PBEsol run on Mg2NiGaO6 (R3) (remark: doubtful: the average over energy may be far from the value at the Fermi level itself, and can even change the other way) finished: density of states within about 0.2 eV of the Fermi level = 0.577 states/eV per atom, spin polarisation near the Fermi level = -69.67 %
HSE12s+SOC run on TiIr (P4/mmm), +5.4% [001]/[100] shear strain finished: density of states within about 0.2 eV of the Fermi level = 0.597 states/eV per atom, mean Fermi velocity = 5.517 10⁵ m/s, energy relative to the unstrained cell = 10.93 meV/atom, shear stress = 4.720 GPa
r2SCAN-L run on NbS2 (R-3m) finished: density of states within about 0.2 eV of the Fermi level = 0.651 states/eV per atom, mean Fermi velocity = 4.088 10⁵ m/s
LAK run on Sc2HfN3 (P-3m1) finished: density of states within about 0.2 eV of the Fermi level = 0.172 states/eV per atom
PBEsol run on Ru2CuAl6 (Immm), on the lattice of Ag2CuAl6 finished: density of states within about 0.2 eV of the Fermi level = 0.520 states/eV per atom
rMS-RPBEl run on Ru2PtPdNi4 (Pmm2) finished: density of states within about 0.2 eV of the Fermi level = 1.610 states/eV per atom
PBEsol run on Nb3MoAs6 (Cm) finished: density of states within about 0.2 eV of the Fermi level = 0.353 states/eV per atom
r²SCAN run on Mo3Au5 (Pmm2), at the lattice parameters of Mo3Pd5 finished: density of states within about 0.2 eV of the Fermi level = 0.516 states/eV per atom
r²SCAN run on η2-AlCu (C2/m) finished: density of states within about 0.2 eV of the Fermi level = 0.196 states/eV per atom
rev-vdW-DF2 run on HNiSe2 (Pmn2_1) finished: density of states within about 0.2 eV of the Fermi level = 0.284 states/eV per atom
PBEsol+SOC run on Pd4CuIn (F-43m) finished: density of states within about 0.2 eV of the Fermi level = 0.613 states/eV per atom
N12 run on NbRhAu (I4mm) finished: density of states within about 0.2 eV of the Fermi level = 0.651 states/eV per atom, mean Fermi velocity = 3.421 10⁵ m/s
r²SCAN run on Mn5CoNi (R3m) finished: density of states within about 0.2 eV of the Fermi level = 1.344 states/eV per atom
WC run on Pd7PbP2 (I4/mmm), -1.2% equibiaxial strain in (001) (remark: doubtful) finished: density of states within about 0.2 eV of the Fermi level = 0.427 states/eV per atom
r²SCAN run on Cu2ZnGaTe4 (I-4), -0.5% [100] uniaxial strain finished: density of states within about 0.2 eV of the Fermi level = 0.438 states/eV per atom, energy relative to the unstrained cell = 0.130 meV/atom, uniaxial stress, positive in tension = -0.313 GPa
SCAN run on Nb2Cu (P6_3/mmc), P = 20 GPa finished: density of states within about 0.2 eV of the Fermi level = 0.787 states/eV per atom
HSE06 run on MoRuIrO6 (P3m1), -1.2% biaxial strain in the (0001) plane finished: density of states within about 0.2 eV of the Fermi level = 0.155 states/eV per atom, spin polarisation near the Fermi level = 9.29 %, largest spin moment on one atom = 1.770 μB
LDA run on TiWMoCo (Imm2), at the lattice parameters of TiNbMoCo finished: density of states within about 0.2 eV of the Fermi level = 1.310 states/eV per atom, mean Fermi velocity = 2.651 10⁵ m/s, spin polarisation near the Fermi level = 1.04 %, largest spin moment on one atom = 0.162 μB
MS-PBEl run on LaFeIrGa2 (I-4m2) finished: density of states within about 0.2 eV of the Fermi level = 0.521 states/eV per atom, spin polarisation near the Fermi level = 10.34 %, largest spin moment on one atom = 2.627 μB
PBEsol run on CuIn2Bi (R3m), P = 6 GPa finished: density of states within about 0.2 eV of the Fermi level = 0.407 states/eV per atom, mean Fermi velocity = 9.612 10⁵ m/s
PBEsol run on Li2RhGa (F-43m), +1.2% biaxial strain in the (001) plane finished: density of states within about 0.2 eV of the Fermi level = 0.334 states/eV per atom, mean Fermi velocity = 7.643 10⁵ m/s, energy relative to the unstrained cell = 1.266 meV/atom, mean in-plane stress, positive in tension = 1.245 GPa
LDA run on MoCoNi2Si5 (Imm2) finished: density of states within about 0.2 eV of the Fermi level = 0.549 states/eV per atom
PBEsol run on L12 VPd3, +1% equibiaxial strain in (001) finished: density of states within about 0.2 eV of the Fermi level = 1.179 states/eV per atom, spin polarisation near the Fermi level = 88.14 %, largest spin moment on one atom = 1.281 μB, energy relative to the unstrained cell = 2.312 meV/atom, mean in-plane stress, positive in tension = 2.677 GPa
r2SCAN+rVV10 run on InTaNi2 (P4/mmm) finished: density of states within about 0.2 eV of the Fermi level = 0.521 states/eV per atom, mean Fermi velocity = 4.153 10⁵ m/s